DFT results

Q: What does r2SCAN give for Mg5Rh2AgBi2 intermetallic [P4/mbm, tetragonal]?
A: The Im ε_inter at ħω = 3 eV is 11 and the Im ε_inter at ħω = 5 eV is 4.4.

Task: estimate the r2SCAN result for Yb2Au intermetallic [Pnma, orthorhombic].
Answer: Im ε_inter at ħω = 0.5 eV 78, Im ε_inter at ħω = 0.75 eV 50, Im ε_inter at ħω = 1 eV 33, Im ε_inter at ħω = 1.25 eV 24, Im ε_inter at ħω = 1.5 eV 19 and Im ε_inter at ħω = 2 eV 18

Task: estimate the r2SCAN result for MnNiRhSn intermetallic [I-4m2, tetragonal].
Answer: Im ε_inter at ħω = 3 eV 10 and Im ε_inter at ħω = 5 eV 7.9

Q: What does r2SCAN give for Y3Ir2PdAl3 intermetallic [P-62m, hexagonal]?
A: The Im ε_inter at ħω = 3 eV is 17 and the Im ε_inter at ħω = 5 eV is 7.4.

Task: estimate the r2SCAN result for strontium iridium copper nitride (Sr2IrCuN) [P4/mmm, tetragonal].
Answer: Im ε_inter at ħω = 0.5 eV 5.8, Im ε_inter at ħω = 0.75 eV 2.6, Im ε_inter at ħω = 1 eV 6.1, Im ε_inter at ħω = 1.25 eV 16, Im ε_inter at ħω = 1.5 eV 18 and Im ε_inter at ħω = 2 eV 12

Q: What does r2SCAN give for Ni4Zn3Al intermetallic [P4/mmm, tetragonal]?
A: The Im ε_inter at ħω = 0.5 eV is 42, the Im ε_inter at ħω = 0.75 eV is 22, the Im ε_inter at ħω = 1 eV is 17, the Im ε_inter at ħω = 1.25 eV is 17, the Im ε_inter at ħω = 1.5 eV is 16 and the Im ε_inter at ħω = 2 eV is 12.

Task: estimate the r2SCAN result for thorium rhodium boride (Th2Rh6B) [Fm-3m, cubic].
Answer: Im ε_inter at ħω = 3 eV 14 and Im ε_inter at ħω = 5 eV 18

Task: estimate the r2SCAN result for barium tin germanide (Ba2Sn2Ge) [C2/m, monoclinic].
Answer: Im ε_inter at ħω = 0.5 eV 22, Im ε_inter at ħω = 0.75 eV 27, Im ε_inter at ħω = 1 eV 21, Im ε_inter at ħω = 1.25 eV 16, Im ε_inter at ħω = 1.5 eV 14 and Im ε_inter at ħω = 2 eV 17

Task: estimate the r2SCAN result for Cu3SeS2 [Cmcm, orthorhombic].
Answer: Im ε_inter at ħω = 0.5 eV 11, Im ε_inter at ħω = 0.75 eV 4.3, Im ε_inter at ħω = 1 eV 4.4, Im ε_inter at ħω = 1.25 eV 4.2, Im ε_inter at ħω = 1.5 eV 2.0 and Im ε_inter at ħω = 2 eV 2.0

Q: What does r2SCAN give for YAu intermetallic [Cmcm, orthorhombic]?
A: The Im ε_inter at ħω = 0.5 eV is 69, the Im ε_inter at ħω = 0.75 eV is 52, the Im ε_inter at ħω = 1 eV is 41, the Im ε_inter at ħω = 1.25 eV is 33, the Im ε_inter at ħω = 1.5 eV is 20 and the Im ε_inter at ħω = 2 eV is 12.

Task: estimate the r2SCAN result for SrYAu2 intermetallic [P4/mmm, tetragonal].
Answer: Im ε_inter at ħω = 0.5 eV 46, Im ε_inter at ħω = 0.75 eV 42, Im ε_inter at ħω = 1 eV 15, Im ε_inter at ħω = 1.25 eV 9.4, Im ε_inter at ħω = 1.5 eV 8.6 and Im ε_inter at ħω = 2 eV 5.4

Q: What does r2SCAN give for LaAuCd2 intermetallic [Cmcm, orthorhombic]?
A: The Im ε_inter at ħω = 0.5 eV is 63, the Im ε_inter at ħω = 0.75 eV is 38, the Im ε_inter at ħω = 1 eV is 25, the Im ε_inter at ħω = 1.25 eV is 26, the Im ε_inter at ħω = 1.5 eV is 27 and the Im ε_inter at ħω = 2 eV is 24.